DFT results

beta-Ga₂O₃ (space group C2/m, No. 12), N–Hf defect pair (NO–HfGa) by r2SCAN meta-GGA -> (+3/+2) level relative to the valence band maximum 0.01 eV, (+2/+1) level relative to the valence band maximum 0.29 eV, (+1/0) level relative to the valence band maximum 0.95 eV
C₆H₂PO₂F₅ (space group P2₁, No. 4), H vacancy defect (VH), site 2a at 0.47 0.0 0.89 by r²SCAN+rVV10 with HSE06 band edges -> (+1/0) level relative to the valence band maximum 1.73 eV, (+1/0) level's depth below the conduction band minimum 3.31 eV, (0/−1) level relative to the valence band maximum 2.72 eV, (0/−1) level's depth below the conduction band minimum 2.32 eV
MgCd₂ZnO₄ (space group Imma, No. 74), Li-for-Mg substitution (LiMg) by HSE06 hybrid DFT -> (0/−1) level relative to the valence band maximum 0.03 eV, (0/−1) level's depth below the conduction band minimum 1.89 eV
La₂Pd₂O₅ (space group P4₂/m, No. 84), N-for-O substitution (NO), site 8k at 0.2 0.59 0.24 by HSE06 hybrid DFT -> (0/−1) level relative to the valence band maximum 1.50 eV, (0/−1) level's depth below the conduction band minimum 1.37 eV
CdZn₄O₅ (space group I4̄m2, No. 119), In-for-Cd substitution (InCd) by HSE06 hybrid DFT -> (+1/0) level relative to the valence band maximum 1.86 eV, (+1/0) level's depth below the conduction band minimum 0.02 eV
K₄GeSe₄ (space group P4̄3n, No. 218), K vacancy defect (VK), site 8e at 0.15 0.15 0.15 by r²SCAN+rVV10 with HSE06 band edges (remark: further charges may be stable) -> (0/−1) level relative to the valence band maximum 1.18 eV, (0/−1) level's depth below the conduction band minimum 2.05 eV
AgHg₂GaS₄ (space group I4̄2m, No. 121), Sr-for-Ag substitution (SrAg) by HSE06 hybrid DFT -> (+1/0) level relative to the valence band maximum 1.19 eV, (+1/0) level's depth below the conduction band minimum 0.00 eV
BaYCuTe₃ (space group Cmcm, No. 63), Mg-for-Y substitution (MgY) by HSE06 hybrid DFT -> (0/−1) level relative to the valence band maximum 0.02 eV, (0/−1) level's depth below the conduction band minimum 1.14 eV